We ran r2SCAN+rVV10 on the etch step (*NH)3SiF + H(g) → (*NH)2SiF• + *NH2 (H• breaking the Si-N back bond, from the N side; NH in place of three of the site's O neighbours) on α-cristobalite SiO$_2$(101) with 4.9 single Si-OH groups per nm² (lateral cell area of 1.63 nm²) (remark: this method missed its lab check on barriers; semilocal DFT tends to lower or remove radicals' barriers; the saddle covers only part of the step) and found that its activation barrier (from the adsorbed state) is 0.88 eV, its transition-state energy (relative to the separated reactants) is 0.81 eV, its reverse barrier (from an intermediate) is 0.69 eV and its overall barrier (largest rise from any state to a later one) is 0.88 eV.